Crystal & Symmetry & Case & Functional & Result & lab value \\
\hline
Cu$_2$Ir$_4$TiZr & P4/mmm & 1/1 superlattice & PET-OMat-S (machine-learned potential) & formation energy -0.54 eV per atom & - \\
Ir$_2$Ti & C2/m & - & r²SCAN & atomic volume 14.5 Å³/atom & - \\
NbGa & I41/amd & - & PET-OMat-S (machine-learned potential) & atomic volume 16.9 Å³/atom & - \\
NiCu3 & I4/mmm & - & GGA-PBEsol & calculated band-gap energy 0.00 eV & Cu0.75Ni0.25 (alloy, Fm-3m): band gap 0 eV (metallic, no gap) \\
USTe & P4/nmm & - & HSE & calculated band-gap energy 0.00 eV & - \\
Nb3Tl & Pm-3n & - & HSE & calculated band-gap energy 0.00 eV & band gap 0 eV (A15, a metal, no gap) \\
CoFeRu$_4$Sc$_6$ & Pmma & 2/2 superlattice & PET-OMat-S (machine-learned potential) & modulus of rigidity (Hill average) 42.64 GPa; aggregate Young's modulus Y (VRH) 113.3 GPa; polycrystalline Poisson's ratio ν (Hill average) 0.329; longitudinal wave velocity of the polycrystalline aggregate 4.997 km s⁻¹; speed of sound (shear waves, polycrystal) 2.523 km s⁻¹; θ$_D$ from elastic constants 332.2 K & - \\
TaNaO$_3$ & R3c & - & vdW-DF3-opt2 & calculated band-gap energy 2.90 eV & TaNaO3 (orthorhombic perovskite, Pnma): band gap 4.0 eV \\